Calculations on fluorine at the oxygen position (FO) (site 4 of 4) in CaCuW2O8 [P-1, triclinic] (site fraction 1/32) with DFT (r2SCAN) yield a substitution energy of -1.27 eV.

With DFT (r2SCAN), we obtain for As substituting for Ge (next to 3 Si and 1 Sn) in Sn3Ge2Si7 [Pm] (1 in 8) a lattice parameter a of 7.094 Å, a cell length b of 4.079 Å, a c-axis length of 9.879 Å, a mean dopant-site bond length (CN = 4) of 2.518 Å and a change in average atomic volume of 0.211 %.

Calculations on aluminum at the silicon position (AlSi) in Hf2ZrSiC4 [P3m1, trigonal] (site fraction 1/4) with optB86b-vdW (remark: doubtful: it includes the strain energy of another functional's geometry) yield a substitution energy of 0.22 eV.

Calculations on an isolated sheet of Hf3TiS6Se2 [Cm, monoclinic] (layer count 1) with HSE06+D3 yield a theoretical direct band gap of 1.281 eV.

With PET-OMAD-S (machine-learned potential), we obtain for neutral silicon on the magnesium site (SiMg) (next to 2 Mg, 8 Rh and 4 Si) in Mg2Rh3Si [Cmmm, orthorhombic] (supercell size: 36 atoms, reference: pure elements) a defect formation energy of -1.09 eV.

Calculations on NiCuAl2 [Cm] with HSE03 yield a density of electronic states g(E) within roughly 0.4 eV on either side of the Fermi level of 0.374 states/eV per atom.

Calculations on Cl substituting for O (site 2 of 3) in Cs2LiMnO4 [Cmc21] (1 in 16) with DFT (r2SCAN) yield a cell spin magnetic moment of 9 μB and a maximum atom-resolved spin moment of 2.340 μB.

With HISS, we obtain for the (10-11) face of WN2 [P6_422, hexagonal] (slab thickness = 11.9 Å) a CBM depth below vacuum of 4.56 eV.